Calculated properties

W₂Pd₃Pt₃ (space group C222) was studied in LDA (VWN) (remark: doubtful: it includes the strain energy of another functional's geometry), where its energy of mixing from WPd3 and WPt3 in the I4/mmm structure equals -19.73 meV/atom.